Computed values

| formula | space group | system | functional | remark | isotropic ⁶⁷Zn hyperfine coupling a [MHz] | axial ⁶⁷Zn hyperfine coupling b (A∥ = a + 2b) [MHz] |
|---|---|---|---|---|---|---|
| wurtzite ZnO | P6_3mc | S_{O}–V_{O} center, charge +1, spin 1/2, about Cs symmetry, nucleus: Zn with 2 O at 1.93 Å and 1 S at 2.24 Å, with the most spin | HSE06 | this charge is never the stable one; the isotropic part lacks core polarization | 99.3 | 8.23 |